compound	symmetry	method	average volume per atom [Å³/atom]
tetragonal S₅Ta₂	I4/mmm, tetragonal	MACE-MPA-0 (machine-learned potential)	34.6